According to optB86b-vdW, a bilayer of GaSe-type GaInS2 (S-Ga-In-S from the bottom) on GaSe-type GaInS2 (S-In-Ga-S from the bottom) midway between AbbA BccB and AbbA CaaC stacking (bottom-up stacking notation, uppercase anions) (remark: not checked against measurements) has an E − E(AbbA BccB) of 17.39 meV per unit cell and a van der Waals gap (distance between facing atomic planes) of 3.179 angstrom.
At the rev-vdW-DF2 level, a bilayer of GaSe-type Ga2SSe (Se-Ga-Ga-S from the bottom) on GaSe in AbbA AbbA stacking (sites lettered from the bottom, anions in capitals, strained to a common lattice) (remark: not checked against measurements; sensitive to the choice of valence shells) shows an E − E(AbbA BccB) of 64.13 meV per unit cell and a van der Waals gap (distance between facing atomic planes) of 3.860 angstrom.